crystal	symmetry	case	functional	remark	computed largest gap near E$_F$ [eV]	computed highest occupied to lowest unoccupied eigenvalue gap [eV]
HgNa$_4$P$_2$	R$\bar{3}$m	germanium dopant on a phosphorus site (Ge$_{\mathrm{P}}$), sublattice concentration 1/8	AM05	doubtful: the moment doesn't fit the electron count, so bands are partly filled on this k-mesh	0.551	0.000